Simulation summary

- α-quartz SiO2, hydrogen–vacancy complex (H_i–V_Si), charge 0, spin 1/2, about C1 symmetry, nucleus: O with 2 Si at 1.69 to 1.70 Å, part of the defect, 2.9 Å from the atom with the most spin: DD-PBE0 on HSE06 geometries ¹⁷O Fermi contact term 0.68 MHz, anisotropic ¹⁷O hyperfine coupling constant b (A∥ = a + 2b) -0.34 MHz, oxygen-17 quadrupole coupling constant (QCC) -7.94 MHz, site spin magnetisation (Voronoi-cell integration) -0.001 electrons